First-principles data

1. Li2Mg3F8 [P43212], (110) surface: r2SCAN+rVV10 surface energy σ 0.3 J m-2
2. ordered Mg0.5Cd0.5S(110) slab [Pna2_1]: r2SCAN+rVV10 surface energy σ 0.6 J m-2